Simulation summary

DFT-PBEsol gives Ca4Bi2S [Fmmm] an atomic volume of 31 Å³ per atom. DFT-PBE predicts that In2AuSb3(010) [Imm2] (14.0 Å thick film) has a density of states within about 0.2 eV of the Fermi energy of 0.396 states/eV per atom. r2SCAN+D3(BJ) gives a sheet of beta-MgCl2 [P-3m1] (4 layers) an EA of 1.9 eV. DFT-HSE06 gives ordered Sn0.5Ge0.5O2(001) [P2/c] (5.1 Å thick film) an E_vac − E_VBM of 9.8 eV.